Relaxed structures from a DFT study of Al(C2H5)2 adsorbed on Al-terminated Ni2Al3(10-11)

They can include metastable forms and reference structures, such as a clean host or a free molecule. Learned potentials proposed many of the starting structures, and made any amorphous part.

A slab (Al61C4H10Ni30), relaxed in rev-vdW-DF2 with the first 50 atoms held:
105
Lattice="11.7163 0 0 -5.5533 10.3166 0 0 0 27.5" pbc="T T F"
Al 5.361 1.13 6
Al 1.908 3.193 6
Al -1.546 5.256 6
Al 6.716 7.32 6
Al 3.262 9.383 6
Al 2.685 0.572 6.108
Al 8.154 1.882 6.054
Al -0.769 2.635 6.108
Al 4.7 3.946 6.054
Al 7.493 4.698 6.108
Al 1.246 6.009 6.054
Al 4.039 6.762 6.108
Al -2.208 8.072 6.054
Al 0.585 8.825 6.108
Al 6.055 10.136 6.054
Ni 9.837 0.777 7.418
Ni 6.383 2.841 7.418
Ni 2.929 4.904 7.418
Ni -0.524 6.967 7.418
Ni -3.978 9.031 7.418
Ni 7.162 0.221 7.528
Ni 3.708 2.284 7.528
Ni 0.254 4.348 7.528
Ni -3.2 6.411 7.528
Ni 5.063 8.474 7.528
Al 2.598 0.427 8.839
Al -0.856 2.49 8.839
Al 7.407 4.553 8.839
Al 3.953 6.617 8.839
Al 0.499 8.68 8.839
Al 5.391 1.179 8.892
Al 8.184 1.932 8.946
Al 1.937 3.243 8.892
Al 4.73 3.995 8.946
Al -1.517 5.306 8.892
Al 1.276 6.059 8.946
Al 6.746 7.369 8.892
Al -2.178 8.122 8.946
Al 3.292 9.433 8.892
Al 6.085 10.185 8.946
Ni 7.074 0.074 10.257
Ni 3.62 2.138 10.257
Ni 0.166 4.201 10.257
Ni -3.287 6.264 10.257
Ni 4.975 8.328 10.257
Ni 0.945 1.582 10.366
Ni 9.207 3.645 10.366
Ni 5.753 5.708 10.366
Ni 2.299 7.771 10.366
Ni -1.155 9.835 10.366
Al 8.102 1.791 11.636
Al 4.631 3.869 11.641
Al -2.241 7.976 11.64
Al 5.999 10.048 11.635
Al 2.61 0.442 11.699
Al -0.842 2.512 11.707
Al 7.413 4.568 11.697
Al 1.185 5.908 11.679
Al 3.961 6.629 11.706
Al 0.504 8.691 11.704
Al 5.412 1.224 11.764
Al 1.954 3.273 11.812
Al -1.499 5.333 11.817
Al 6.776 7.41 11.762
Al 3.309 9.464 11.777
Ni 0.83 1.393 13.158
Ni 9.092 3.453 13.159
Ni 5.669 5.527 13.173
Ni 2.197 7.597 13.182
Ni -1.274 9.674 13.181
Ni 9.875 0.839 13.261
Ni 6.416 2.931 13.262
Ni 2.954 5.009 13.28
Ni -0.449 7.037 13.282
Ni -3.915 9.107 13.259
Al 7.976 1.608 14.407
Al -0.769 2.64 14.447
Al 4.522 3.709 14.415
Al -2.339 7.805 14.41
Al 0.619 8.917 14.441
Al 5.902 9.853 14.406
Al 2.699 0.651 14.458
Al 5.321 1.134 14.462
Al 7.547 4.745 14.456
Al 4.112 6.827 14.45
Al 6.739 7.288 14.458
Al 3.251 9.354 14.494
Al 1.866 3.183 14.556
Al -1.557 5.22 14.571
Al 1.177 5.905 14.622
Al 0.169 4.248 16.426
H 2.106 6.641 16.422
C 1.273 6.053 16.872
H -0.288 7.586 16.942
H -0.425 1.363 17.543
H 9.76 2.252 17.634
H 1.848 5.407 17.564
C 0.352 7.012 17.634
C -0.977 2.12 18.126
C -0.205 3.443 18.211
H 0.925 7.738 18.233
H -0.321 6.472 18.316
H 0.761 3.287 18.724
H -0.765 4.169 18.825
H 10.545 1.683 19.12

A slab (Al61C4H10Ni30), relaxed in rev-vdW-DF2 with the first 50 atoms held:
105
Lattice="11.7163 0 0 -5.5533 10.3166 0 0 0 27.5" pbc="T T F"
Al 5.361 1.13 6
Al 1.908 3.193 6
Al -1.546 5.256 6
Al 6.716 7.32 6
Al 3.262 9.383 6
Al 2.685 0.572 6.108
Al 8.154 1.882 6.054
Al -0.769 2.635 6.108
Al 4.7 3.946 6.054
Al 7.493 4.698 6.108
Al 1.246 6.009 6.054
Al 4.039 6.762 6.108
Al -2.208 8.072 6.054
Al 0.585 8.825 6.108
Al 6.055 10.136 6.054
Ni 9.837 0.777 7.418
Ni 6.383 2.841 7.418
Ni 2.929 4.904 7.418
Ni -0.524 6.967 7.418
Ni -3.978 9.031 7.418
Ni 7.162 0.221 7.528
Ni 3.708 2.284 7.528
Ni 0.254 4.348 7.528
Ni -3.2 6.411 7.528
Ni 5.063 8.474 7.528
Al 2.598 0.427 8.839
Al -0.856 2.49 8.839
Al 7.407 4.553 8.839
Al 3.953 6.617 8.839
Al 0.499 8.68 8.839
Al 5.391 1.179 8.892
Al 8.184 1.932 8.946
Al 1.937 3.243 8.892
Al 4.73 3.995 8.946
Al -1.517 5.306 8.892
Al 1.276 6.059 8.946
Al 6.746 7.369 8.892
Al -2.178 8.122 8.946
Al 3.292 9.433 8.892
Al 6.085 10.185 8.946
Ni 7.074 0.074 10.257
Ni 3.62 2.138 10.257
Ni 0.166 4.201 10.257
Ni -3.287 6.264 10.257
Ni 4.975 8.328 10.257
Ni 0.945 1.582 10.366
Ni 9.207 3.645 10.366
Ni 5.753 5.708 10.366
Ni 2.299 7.771 10.366
Ni -1.155 9.835 10.366
Al 8.121 1.786 11.64
Al 4.644 3.858 11.635
Al 1.194 5.918 11.636
Al -2.277 7.996 11.641
Al 2.607 0.439 11.706
Al -0.85 2.501 11.705
Al 7.418 4.568 11.699
Al 3.966 6.639 11.707
Al 0.506 8.695 11.697
Al 5.993 10.035 11.678
Al 5.421 1.22 11.762
Al 1.954 3.274 11.777
Al -1.496 5.35 11.764
Al 6.763 7.4 11.812
Al 3.31 9.46 11.817
Ni 0.843 1.407 13.182
Ni 9.088 3.483 13.181
Ni 5.638 5.519 13.159
Ni 2.184 7.58 13.158
Ni -1.238 9.654 13.173
Ni 9.913 0.847 13.283
Ni 6.447 2.917 13.26
Ni 2.967 4.966 13.262
Ni -0.492 7.057 13.261
Ni -3.953 9.136 13.279
Al 8.022 1.614 14.41
Al -0.737 2.726 14.443
Al 4.547 3.663 14.407
Al 1.069 5.736 14.407
Al 4.039 6.767 14.447
Al -2.385 7.835 14.415
Al 2.757 0.636 14.451
Al 5.383 1.098 14.458
Al 1.896 3.164 14.494
Al 7.508 4.777 14.459
Al -1.586 5.26 14.462
Al 0.64 8.872 14.455
Al 6.676 7.309 14.555
Al 3.253 9.345 14.571
Al 5.985 10.03 14.62
H 0.728 0.47 16.414
Al 4.986 8.369 16.426
C 6.077 10.177 16.872
H 10.038 1.36 16.968
C 10.701 0.8 17.65
H 4.636 5.453 17.567
H 3.023 6.187 17.595
H -5.04 9.542 17.555
C 3.993 6.159 18.12
H -0.449 1.538 18.241
C 4.629 7.552 18.21
H 10.051 0.245 18.342
H 5.587 7.498 18.758
H 3.979 8.227 18.793
H 3.808 5.718 19.114

A slab (Al61C4H10Ni30), relaxed in rev-vdW-DF2 with the first 50 atoms held:
105
Lattice="11.7163 0 0 -5.5533 10.3166 0 0 0 27.5" pbc="T T F"
Al 5.361 1.13 6
Al 1.908 3.193 6
Al -1.546 5.256 6
Al 6.716 7.32 6
Al 3.262 9.383 6
Al 2.685 0.572 6.108
Al 8.154 1.882 6.054
Al -0.769 2.635 6.108
Al 4.7 3.946 6.054
Al 7.493 4.698 6.108
Al 1.246 6.009 6.054
Al 4.039 6.762 6.108
Al -2.208 8.072 6.054
Al 0.585 8.825 6.108
Al 6.055 10.136 6.054
Ni 9.837 0.777 7.418
Ni 6.383 2.841 7.418
Ni 2.929 4.904 7.418
Ni -0.524 6.967 7.418
Ni -3.978 9.031 7.418
Ni 7.162 0.221 7.528
Ni 3.708 2.284 7.528
Ni 0.254 4.348 7.528
Ni -3.2 6.411 7.528
Ni 5.063 8.474 7.528
Al 2.598 0.427 8.839
Al -0.856 2.49 8.839
Al 7.407 4.553 8.839
Al 3.953 6.617 8.839
Al 0.499 8.68 8.839
Al 5.391 1.179 8.892
Al 8.184 1.932 8.946
Al 1.937 3.243 8.892
Al 4.73 3.995 8.946
Al -1.517 5.306 8.892
Al 1.276 6.059 8.946
Al 6.746 7.369 8.892
Al -2.178 8.122 8.946
Al 3.292 9.433 8.892
Al 6.085 10.185 8.946
Ni 7.074 0.074 10.257
Ni 3.62 2.138 10.257
Ni 0.166 4.201 10.257
Ni -3.287 6.264 10.257
Ni 4.975 8.328 10.257
Ni 0.945 1.582 10.366
Ni 9.207 3.645 10.366
Ni 5.753 5.708 10.366
Ni 2.299 7.771 10.366
Ni -1.155 9.835 10.366
Al 8.102 1.791 11.636
Al 4.631 3.869 11.641
Al -2.241 7.976 11.64
Al 5.999 10.048 11.635
Al 2.61 0.442 11.699
Al -0.843 2.512 11.707
Al 7.413 4.568 11.697
Al 1.185 5.908 11.679
Al 3.961 6.629 11.707
Al 0.504 8.69 11.704
Al 5.412 1.224 11.764
Al 1.954 3.273 11.812
Al -1.499 5.333 11.816
Al 6.776 7.41 11.761
Al 3.309 9.463 11.777
Ni 0.83 1.393 13.158
Ni 9.092 3.453 13.159
Ni 5.669 5.527 13.173
Ni 2.197 7.597 13.183
Ni -1.274 9.674 13.181
Ni 9.874 0.839 13.261
Ni 6.416 2.931 13.262
Ni 2.954 5.009 13.28
Ni -0.449 7.038 13.282
Ni -3.915 9.107 13.258
Al 7.976 1.608 14.407
Al -0.769 2.639 14.447
Al 4.522 3.709 14.415
Al -2.34 7.805 14.409
Al 0.619 8.917 14.44
Al 5.902 9.853 14.406
Al 2.699 0.651 14.458
Al 5.321 1.134 14.462
Al 7.547 4.745 14.456
Al 4.112 6.827 14.451
Al 6.739 7.288 14.457
Al 3.252 9.354 14.494
Al 1.865 3.183 14.557
Al -1.557 5.22 14.57
Al 1.176 5.905 14.622
Al 0.164 4.249 16.425
H 2.11 6.632 16.427
C 1.271 6.05 16.874
H -0.278 7.597 16.936
H -0.589 1.393 17.519
H 1.839 5.403 17.571
C 0.353 7.017 17.631
H 9.657 2.374 17.653
C -1.081 2.175 18.123
C -0.226 3.446 18.208
H 0.928 7.738 18.235
H -0.329 6.483 18.308
H 0.738 3.225 18.701
H -0.728 4.198 18.841
H 10.435 1.738 19.115

A slab (Al61C4H10Ni30), relaxed in rev-vdW-DF2 with the first 50 atoms held:
105
Lattice="11.7163 0 0 -5.5533 10.3166 0 0 0 27.5" pbc="T T F"
Al 5.361 1.13 6
Al 1.908 3.193 6
Al -1.546 5.256 6
Al 6.716 7.32 6
Al 3.262 9.383 6
Al 2.685 0.572 6.107
Al 8.154 1.882 6.054
Al -0.769 2.635 6.107
Al 4.7 3.946 6.054
Al 7.493 4.698 6.107
Al 1.246 6.009 6.054
Al 4.039 6.762 6.107
Al -2.208 8.072 6.054
Al 0.585 8.825 6.107
Al 6.055 10.136 6.054
Ni 9.837 0.777 7.418
Ni 6.383 2.841 7.418
Ni 2.929 4.904 7.418
Ni -0.524 6.967 7.418
Ni -3.978 9.031 7.418
Ni 7.162 0.221 7.528
Ni 3.708 2.284 7.528
Ni 0.254 4.348 7.528
Ni -3.2 6.411 7.528
Ni 5.063 8.474 7.528
Al 2.598 0.427 8.839
Al -0.856 2.49 8.839
Al 7.407 4.553 8.839
Al 3.953 6.617 8.839
Al 0.499 8.68 8.839
Al 5.391 1.179 8.892
Al 8.184 1.932 8.946
Al 1.937 3.243 8.892
Al 4.73 3.995 8.946
Al -1.517 5.306 8.892
Al 1.276 6.059 8.946
Al 6.746 7.369 8.892
Al -2.178 8.122 8.946
Al 3.292 9.433 8.892
Al 6.085 10.185 8.946
Ni 7.074 0.074 10.257
Ni 3.62 2.138 10.257
Ni 0.166 4.201 10.257
Ni -3.287 6.264 10.257
Ni 4.975 8.328 10.257
Ni 0.945 1.582 10.366
Ni 9.207 3.645 10.366
Ni 5.753 5.708 10.366
Ni 2.299 7.771 10.366
Ni -1.155 9.835 10.366
Al 8.099 1.794 11.635
Al 4.648 3.855 11.636
Al 1.176 5.932 11.642
Al 6.021 10.039 11.64
Al 2.604 0.439 11.705
Al -0.844 2.504 11.698
Al 7.421 4.577 11.709
Al 3.959 6.631 11.696
Al -2.269 7.971 11.678
Al 0.507 8.692 11.706
Al 5.409 1.21 11.776
Al 1.958 3.288 11.764
Al -1.5 5.337 11.812
Al 6.763 7.397 11.815
Al 3.322 9.473 11.762
Ni 0.826 1.421 13.18
Ni 9.093 3.456 13.158
Ni 5.639 5.517 13.159
Ni 2.215 7.591 13.174
Ni -1.257 9.661 13.179
Ni 9.901 0.853 13.259
Ni 6.421 2.903 13.264
Ni 2.962 4.995 13.263
Ni -0.501 7.073 13.28
Ni -3.904 9.102 13.28
Al 2.716 0.661 14.444
Al 8.002 1.6 14.408
Al 4.523 3.674 14.409
Al 1.067 5.772 14.415
Al 0.657 8.891 14.449
Al 5.924 9.868 14.411
Al 5.348 1.1 14.492
Al -0.753 2.714 14.456
Al 1.869 3.196 14.462
Al 7.495 4.702 14.453
Al 4.095 6.811 14.454
Al 3.284 9.352 14.458
Al -1.587 5.245 14.558
Al 6.709 7.283 14.566
Al -2.281 7.968 14.62
Al -3.284 6.308 16.427
H -1.365 8.738 16.396
C -2.166 8.112 16.854
H -3.774 9.589 17.005
H -1.549 7.469 17.512
C -3.091 9.027 17.664
H 7.64 4.544 18.047
C 8.054 5.552 18.233
H -2.521 9.762 18.256
H -3.72 8.453 18.361
H -1.631 4.89 18.736
H 7.234 6.127 18.698
C -2.462 5.458 19.184
H -2.069 6.453 19.449
H 8.993 4.96 20.132
